Computed values

AcScGa2O6 [R-3] by HSE => calculated direct gap Eg^dir 4.92 eV, calculated fundamental gap including spin–orbit effects 4.83 eV, calculated minimum vertical band gap in the presence of SOC 4.84 eV
Y₆Mn₂Ga [#71] by r²SCAN => first-neighbor distance r(Mn–Mn) 2.52 Å, minimum Y–Mn interatomic distance 2.90 Å, minimum Y–Ga interatomic distance 3.10 Å